Simulation summary

Crystal, Case, Theory, Remark, net growth per cycle of molybdenum at a deposition temperature of 100 °C [atoms/nm²], net growth per cycle of molybdenum at a deposition temperature of 200 °C [atoms/nm²], net growth per cycle of molybdenum at a deposition temperature of 300 °C [atoms/nm²]
Mo thermal ALD process Mo(C6H6)2/O2/H2 on Mo(321), "doses: 10 Pa for 2 s then 100 Pa for 10 s then 100 Pa for 10 s, with 5 s purges", a mean-field microkinetic model on optB88-vdW//rev-vdW-DF2 (worse than guessing on published processes), "this model missed its lab check; every site acts as a step edge in the model; the precursor already loosens a ligand as it lands; the model has no sink for the precursor's carbon, so any that stays limits growth; saturation is unsure, as dense layers rebuild the surface; no growth of Mo, with solid MoO2 favoured; that may be false, as this functional puts deposition too far uphill; the lack of growth may be false, as a ligand can't leave in the model", 0.00, 0.00, 0.00